Simulation summary

reaction CuI* → Cu* + I* on Al-terminated θ-CuAl2(001) precovered with 19.2 H per nm², slab cell with a surface area of 1.46 nm² / rev-vdW-DF2 (remark: this method puts whole depositions too far uphill; the layer rearranges into a higher form than its reference, and a lower one may exist) / energy change of the surface reaction, each species adsorbed on its own 0.02 eV
N interstitial defect near the interface between SiO2 and the underlying Si3N4, 1.2 Å deep in the amorphous SiO2 measured from interface #1, number of bonds: 1 to N for charge +3 e, 3 to Si for charge -3 e / r2SCAN (remark: one site in one model; shallow levels aren't counted; includes a wider rearrangement of the stack; the defect moves or rebonds away from this site; its depth differs with its charge) / stable charge state at the a-Si3N4 VBM 1 e / stable charge state at the CBM of amorphous Si3N4 -3 e
(101) surface of α-cristobalite SiO2 with a single-silanol density of 4.9 nm⁻², C atom (in C5HCuF6O2; bonded to H and 2 C) of the adsorbed product of the step O-H* + Cu(hfac)2 → O-Cu(hfac)* + Hhfac, coverage 0.61 × 10¹⁴ cm⁻² / PBEsol ΔSCF on r2SCAN+rVV10 geometries (remark: not checked against measurements; the product may have lower forms) / carbon 1s core-electron binding energy shift (ΔCEBE) from C bonded to 4 H in gaseous CH4 0.22 eV
H_i in amorphous Ga2O3, 180-atom cell, configuration 6, Fermi energy at the conduction band edge, ½H2 reference / HSE06 (relaxed in HSE06) (remark: a learned potential made the glass; not checked against measurements; includes a lasting rearrangement of the glass) / formation energy at the energetically preferred site for a hydroxyl beside a pair of trapped electrons, net charge -1 -0.19 eV
Al2O3 film on the Al0.25Ga0.75N(0001) substrate, N atom (bonded to 2 Al at 1.89 to 2.15 Å and 2 Ga at 1.94 to 1.96 Å; 3.2 Å from the defect's centre; 0.8 Å into the Al0.25Ga0.75N from the interface at the N face (000-1) of Al0.25Ga0.75N) at an N dangling bond (backed by three Al) (charge 0; spin moment 1 μB; 1.3 Å into the Al0.25Ga0.75N from the interface at the N face (000-1) of Al0.25Ga0.75N) in a stack / HSE06 ΔSCF (remark: atoms' shifts narrowly missed their lab check; one small model of the interface; the glass has partly ordered; the mean of any spin-split line) / N 1s core-level shift relative to the mean binding energy inside defect-free Al0.25Ga0.75N -0.38 eV
Ni2Al3 (space group P-3m1), interstitial chlorine (Cl_i) diffusion, highest saddle point for diffusion in the (001) plane, Cl coordinated by 1 Ni and 4 Al / r2SCAN / partial charge on chlorine from Bader analysis -1.20 e / Bader atomic volume of chlorine 17.4 Å3
amorphous InGaZnO_x (In/Ga/Zn molar ratio 10/1/1), O atom (neighbours In at 2.08 Å (which has 5 O), In at 2.09 Å (5 O), In at 2.19 Å (5 O), In at 2.39 Å (6 O)), quenched sample no. 5, free of defects / HSE06 ΔSCF on r2SCAN geometries (remark: not checked against measurements; a learned potential made the glass) / oxygen 1s core-level binding energy minus its mean value in the film without defects 0.67 eV
polar orthorhombic (Pca21) HfO2 with Mg on 3.12% of the cation sites and Ta on 6.25% of the cation sites, stress-free, one quasi-random Hf29Ta2MgO64 cell / r2SCAN (remark: not checked against measurements) / average high-frequency dielectric constant ε∞ 4.73
fluorinated rutile SnO2(110) surface with F coverage of 9.3 nm⁻², reaction Sn* + F* + NH3(g) → Sn(NH2)* + HF(g) at a top Sn atom (originally bonded to 5 O and 1 F), 1.29 nm² slab cell / RPBE//r2SCAN+rVV10 (remark: not checked against measurements; a state may be metastable; sensitive to the slab's thickness) / reaction energy of the ligand uptake step 0.43 eV
InGaZnO4 (IGZO), recoiling O atom, layered Ga/Zn-ordered structure (b < a < c), PKA bonded to 1 Ga and 3 In, 182-atom supercell at 0 K, recoil along [-0.05 1 0.05], 39° from aiming at a bonded neighbour, passing 0.5 Å from the O atom 3.3 Å ahead, one trajectory after a 15.7 eV recoil / r2SCAN molecular dynamics (remark: may be off, as a trajectory didn't conserve energy well; may depend on the k-points and the cell's size) / E_pot(t = 2.45 fs) − E_pot(perfect crystal) 0.55 eV / E_pot(t = 4.09 fs) − E_pot(perfect crystal) 1.80 eV / E_pot(t = 5.75 fs) − E_pot(perfect crystal) 3.55 eV / E_pot(t = 8.38 fs) − E_pot(perfect crystal) 6.05 eV / E_pot(t = 12.39 fs) − E_pot(perfect crystal) 6.11 eV / E_pot(t = 19.08 fs) − E_pot(perfect crystal) 7.11 eV
O/Ru(0001) at θ = 1/4 ML, hcp hollow sites, (2×2), band of the umbrella of CH3 bonded to In (2 modes per cell) at the reacting site after the step InMe3 → InMe2* + Me*, 1.0 nm² per periodic cell / PBEsol (remark: such values missed their lab check in r2SCAN+rVV10; another conformer than in r2SCAN+rVV10; the product may have lower forms) / intensity-weighted band centre (harmonic) 1136 cm-1
amorphous indium gallium oxide with an atomic In:Ga ratio of 1:5, O atom (bonded to 1 In and 3 Ga; 3.59 Å from the defect) at an O vacancy (charge +2; the missing O was bonded to 1 In and 2 Ga; nearest metals Ga at 2.5 Å, In at 2.7 Å, In at 3.4 Å, Ga at 3.6 Å and Ga at 3.7 Å) / HSE06 on r2SCAN geometries (remark: such values missed their lab check; a learned potential made the glass; includes a lasting rearrangement of the glass) / NQCC C_Q for ¹⁷O 3.36 MHz